Calculated properties

| formula | symmetry | system | method | result |
|---|---|---|---|---|
| GaMoMn$_{2}$ | P4/mmm | - | r²SCAN | mean Bader charge (Mn) 0.27 e; mean Bader charge (Mo) -0.09 e; mean Bader charge (Ga) -0.44 e |
| Fe$_{2}$Gd$_{2}$I | P6$_{3}$/mmc | - | r²SCAN | colour CIELAB (L*) 69; colour CIELAB (a*) -1; colour CIELAB (b*) 0.00; colour CIELAB (C*) 1 |
| Al$_{3}$Mg$_{9}$Ca | C2/m | - | r²SCAN | interband ε2 (0.5 eV) 128; interband ε2 (0.75 eV) 99; interband ε2 (1 eV) 72; interband ε2 (1.25 eV) 50; interband ε2 (1.5 eV) 38; interband ε2 (2 eV) 18 |
| 6H-perovskite Os$_{2}$Ba$_{3}$LiO$_{9}$ | - | 189Os Mössbauer spectroscopy | r²SCAN | isomer shift against a source of ¹⁸⁹Ir (Os) -0.75 mm/s |
| ScIrPdGa | I-4m2 | - | r²SCAN | interband ε2 (0.5 eV) 25; interband ε2 (0.75 eV) 22; interband ε2 (1 eV) 29; interband ε2 (1.25 eV) 27; interband ε2 (1.5 eV) 21; interband ε2 (2 eV) 15 |
| CdYCsTe$_{3}$ | Cmcm | - | r2SCAN+rVV10 | mean Bader charge (Cs) 0.79 e; mean Bader charge (Y) 1.88 e; mean Bader charge (Cd) 0.48 e; mean Bader charge (Te) -1.05 e |
| GaNiTa$_{4}$ | I422 | - | r²SCAN | interband ε2 (3 eV) 18; interband ε2 (5 eV) 11 |
| α-CsCl | Pm-3m | - | r2SCAN+rVV10 | mean Bader basin volume (Cs) 34.7 Å³; mean Bader basin volume (Cl) 33.5 Å³ |